InSc5 (Amm2, no. 38) by r²SCAN => plasma frequency ω_p 2.07 eV, rms electron group velocity at E_F 2.11 ×10⁵ m/s, ρ·λ 26.0 ×10⁻¹⁶ Ω m², plasma frequency along the direction where it is lowest 0.69 eV, ħω_p (max) 2.66 eV, ρλ along the most favorable axis 17.9 ×10⁻¹⁶ Ω m²
Pt2Ca8Sb (C2/m, no. 12) by r²SCAN => plasma frequency ω_p 2.14 eV, rms electron group velocity at E_F 3.21 ×10⁵ m/s, ρ·λ 37.3 ×10⁻¹⁶ Ω m², plasma frequency along the direction where it is lowest 1.85 eV, ħω_p (max) 2.37 eV, ρλ along the most favorable axis 30.0 ×10⁻¹⁶ Ω m²
TmPdSn (P-62m) by r²SCAN => plasma frequency ω_p 3.29 eV, rms electron group velocity at E_F 5.09 ×10⁵ m/s, ρ·λ 23.8 ×10⁻¹⁶ Ω m², plasma frequency along the direction where it is lowest 2.73 eV, ħω_p (max) 4.20 eV, ρλ along the most favorable axis 14.6 ×10⁻¹⁶ Ω m²
Au3CuSc4 (R-3m, no. 166) by r²SCAN => plasma frequency ω_p 4.66 eV, rms electron group velocity at E_F 5.08 ×10⁵ m/s, ρ·λ 11.9 ×10⁻¹⁶ Ω m², plasma frequency along the direction where it is lowest 4.46 eV, ħω_p (max) 4.76 eV, ρλ along the most favorable axis 11.6 ×10⁻¹⁶ Ω m²
Y3Pt8Au (R3m) by r²SCAN => plasma frequency ω_p 3.98 eV, rms electron group velocity at E_F 4.83 ×10⁵ m/s, ρ·λ 15.6 ×10⁻¹⁶ Ω m², plasma frequency along the direction where it is lowest 3.94 eV, ħω_p (max) 4.06 eV, ρλ along the most favorable axis 15.6 ×10⁻¹⁶ Ω m²
Zr5Mg3 (Pmm2, no. 25) by r²SCAN => plasma frequency ω_p 2.09 eV, rms electron group velocity at E_F 2.28 ×10⁵ m/s, ρ·λ 28.0 ×10⁻¹⁶ Ω m², plasma frequency along the direction where it is lowest 1.21 eV, ħω_p (max) 2.99 eV, ρλ along the most favorable axis 15.1 ×10⁻¹⁶ Ω m²
CaNiNb2N4 (Cmcm) by r²SCAN => plasma frequency ω_p 1.90 eV, rms electron group velocity at E_F 2.22 ×10⁵ m/s, ρ·λ 34.1 ×10⁻¹⁶ Ω m², plasma frequency along the direction where it is lowest 1.24 eV, ħω_p (max) 2.24 eV, ρλ along the most favorable axis 23.3 ×10⁻¹⁶ Ω m²
ordered Hf0.5Ti2.5Zn2 (P4/mmm, no. 123) by r²SCAN => plasma frequency ω_p 2.32 eV, rms electron group velocity at E_F 2.43 ×10⁵ m/s, ρ·λ 25.1 ×10⁻¹⁶ Ω m², plasma frequency along the direction where it is lowest 0.93 eV, ħω_p (max) 2.76 eV, ρλ along the most favorable axis 18.2 ×10⁻¹⁶ Ω m²